Calculated properties

Compound & Case & Functional & Remark & Total energy difference with respect to the wurtzite phase [meV per formula unit] \\
\hline
zinc blende Ga0.75Sc0.25N doped with 4.17% Gd on the cation sites & 0 GPa, Ga34Sc12Gd2N48 quasirandom supercell, single configuration & r2SCAN+rVV10 & not checked against measurements & 64.3 \\
Mg/O co-substituted B1-Al0.75Sc0.25N (Mg on 4.17% of cation sites, O on 4.17% of anion sites) & 0 GPa, Al34Sc12Mg2N46O2 quasirandom supercell, single configuration & r²SCAN & the same calculation in r2SCAN+rVV10 missed its lab check & 188.9 \\
sphalerite-structure AlN:(Mg,Ti) with 25 at.% Mg and 25 at.% Ti relative to all cations & 0 GPa, Al24Mg12Ti12N48 quasirandom supercell, single configuration & HSE06 on r2SCAN+rVV10 geometries & not checked against measurements & 88.5 \\
zinc-blende-type GaN alloyed with Ge, with cation-site fractions of 12.5% Ge and 4.17% compensating vacancies & 0 GPa, Ga40Ge6N48 quasirandom supercell, single configuration & DFT-LDA & not checked against measurements & 15.6 \\
rock salt Al0.75Sc0.25N with La on 4.17% of the cation sites & stress-free, one quasi-random Al34Sc12La2N48 cell & r2SCAN+rVV10 & this method missed its lab check & 281.4 \\
rock-salt phase of GaN containing 12.5 at.% Ca (cation basis) with a compensating N-site vacancy fraction of 4.17% & 0 GPa, Ga42Ca6N46 quasirandom supercell, single configuration & GGA-PBEsol & the same calculation in r2SCAN+rVV10 missed its lab check & 511.7 \\
zinc blende ZnO with Mg on 4.17% of the cation sites & stress-free, one quasi-random Zn46Mg2O48 cell & r2SCAN+rVV10 & not checked against measurements & 18.4 \\
NaCl-type GaN with 8.33% Zn and 4.17% Nb substitution on the cation sublattice & 0 GPa, Ga42Zn4Nb2N48 quasirandom supercell, single configuration & GGA-PBEsol & the same calculation in r2SCAN+rVV10 missed its lab check & 762.5 \\